crystal  symmetry  case  functional  result
FeSi-type AlPt  -  -  DFT-r2SCAN  volume per atom 14.5 Å3/atom
Pb₃Zr₄C₃  R-3m, rhombohedral  -  DFT-r2SCAN  density 8.78 g/cm³; formation energy with respect to competing phases 30 meV/atom; atomization energy per atom 6.11 eV atom⁻¹; density of states at the Fermi level 0.32 per eV per atom
tetragonal double perovskite GaSr₂SbO₆  -  point defect Na_Sr  r2SCAN, against HSE06's band edges  defect acceptor level above the valence band edge 0.68 eV; ionization energy of the deepest defect level, measured from the nearer band edge 0.68 eV
Zn2Al2Se5  C2  -  DFT-r2SCAN  density 4.49 g/cm³; formation energy with respect to competing phases 12 meV/atom; atomization energy per atom 3.48 eV atom⁻¹